Q: What does transition-state theory on rev-vdW-DF2//r²SCAN+rVV10 give for the reaction C5HF6O2* + H2 → Hhfac + H* at a full inhibitor layer of hexafluoroacetylacetone (enol) (bound by Hhfac → C5HO2F6* + ½ H2; 2.7 per nm²) on bare Cu(111) (1.48 nm² cell, gas at 10 Pa) (remark: r2SCAN+rVV10 missed its lab check on layers' densities and losses; a lower path may exist)?
A: The log10 of the rate constant of the reverse reaction in s⁻¹ at 250 °C is 4.4 and the log10 of the reaction probability at 250 °C is -8.1.

Q: What does transition-state theory on r²SCAN+rVV10 give for the reaction Ru(EtCp)* + H2 → RuH(EtCp)* + H* (with that H on an atom that held the fragment) on β-Si3N4(0001) with 6.0 OH and 6.0 NH per nm², carrying the product of O-H* + Ru(EtCp)2 → O-Ru(EtCp)* + EtCpH (1.50 nm² cell, gas at 10 Pa) (remark: not checked against measurements; the slab has a lower form)?
A: The log10 of the rate constant of the reverse reaction in s⁻¹ at 250 °C is 8.7.

Task: estimate the transition-state theory on rev-vdW-DF2//r²SCAN+rVV10 result for the reaction HfCp(NMe2)3 → C11H22HfN3* + H* (by C-H scission; HfCp(NMe2)3 = (cyclopentadienyl)tris(dimethylamido)hafnium) at a full inhibitor layer of 3-hexyne (bound by hexyne → C6H9* + ½ H2; 3.2 per nm²) on bare Ru(0001) surface (1.57 nm² cell, gas at 10 Pa) (remark: not checked against measurements; a product has no bond to the surface, and might desorb; with estimated vibrations).
Answer: log10 of the rate constant of the reverse reaction in s⁻¹ at 250 °C 5.8

Q: What does transition-state theory on HSE06-D3(BJ)//r²SCAN+rVV10 give for the reaction O-H* + MoCl5 → O-MoCl4* + HCl on amorphous HfO2 surface with an OH density of 6.7 nm⁻² (1.19 nm² cell, gas at 10 Pa) (remark: r2SCAN+rVV10 missed its lab check on sticking probabilities; one patch of a glass that a learned potential made; other bonds change too; the saddle may be that of another motion; with estimated vibrations)?
A: The log10 of the rate constant of the reverse reaction in s⁻¹ at 250 °C is 10.7.

Task: estimate the transition-state theory on ωB97M-V//r²SCAN+rVV10 result for the reaction O-H* + SiMe2(nOct)(NMe2) → O-SiMe2(nOct)* + HNMe2 (SiMe2(nOct)(NMe2) = (dimethylamino)dimethyl(octyl)silane) on amorphous Al2O3 surface with an OH density of 7.2 nm⁻² (2.22 nm² cell, gas at 10 Pa) (remark: r2SCAN+rVV10 missed its lab check on sticking probabilities; a lower path may exist; one patch of a glass that a learned potential made; the slab has a lower form).
Answer: log10 of the rate constant of the reverse reaction in s⁻¹ at 250 °C -0.8 and log10 of the reaction probability at 250 °C -5.1

Q: What does transition-state theory on optB88-vdW//r²SCAN+rVV10 give for the reaction RuO4 → RuO3* + O* at a full inhibitor layer of benzotriazole (bound by benzotriazole → C6H4N3* + ½ H2; 5.0 per nm²), less one molecule per cell, on TiN(100) (clean surface) (1.78 nm² cell, gas at 10 Pa) (remark: not checked against measurements; from a constrained structure, not a true saddle; the rate leaves out the wait in a deeper state, so may be far too fast; the top may be a constrained point on the way into the layer; with estimated vibrations)?
A: The log10 of the rate constant of the reverse reaction in s⁻¹ at 250 °C is -29.2 and the log10 of the reaction probability at 250 °C is -7.2.

Q: What does transition-state theory on optB88-vdW//r²SCAN+rVV10 give for the reaction MoOCl4 → MoOCl3* + Cl* at a full inhibitor layer of butanethiol (bound by BuSH → C4H9* + S* + ½ H2; 2.7 per nm²), less one molecule per cell, on bare W(110) surface (1.48 nm² cell, gas at 10 Pa) (remark: not checked against measurements; other bonds change too; with estimated vibrations)?
A: The log10 of the rate constant of the reverse reaction in s⁻¹ at 400 °C is 7.4.

Task: estimate the transition-state theory on rev-vdW-DF2//r²SCAN+rVV10 result for the reaction MoOCl4 → MoOCl3* + Cl* at a full inhibitor layer of butylphosphonic acid (bound by BuPO3H2 → PC4H10O3* + ½ H2; 5.9 per nm²), less one molecule per cell, on bare Mo(110) surface (1.54 nm² cell, gas at 10 Pa) (remark: not checked against measurements; a product has no bond to the surface, and might desorb; each molecule is taken to wait as the bound ion; from a constrained structure, not a true saddle; the inhibitors move aside, over an unknown barrier; the reference layer relaxed to a lower form; the top may be a constrained point on the way into the layer; with estimated vibrations).
Answer: log10 of the rate constant of the reverse reaction in s⁻¹ at 400 °C 2.6

Q: What does transition-state theory on HSE06-D3(BJ)//r²SCAN+rVV10 give for the reaction MoH(C5H5)2* + H2 → MoH2(C5H5)2* + H* (with that H on an atom that held the fragment) on amorphous SiO2 with 4.1 OH per nm², carrying the product of O-H* + MoCp2H2 → O-MoH(C5H5)2* + H2 (1.45 nm² cell, gas at 10 Pa) (remark: not checked against measurements; a product has no bond to the surface, and might desorb; an approximate top, which may be no true saddle; one patch of a glass that a learned potential made; other bonds change too; the precursor's own reaction is doubtful; the slab has a lower form)?
A: The log10 of the rate constant of the reverse reaction in s⁻¹ at 250 °C is -0.2.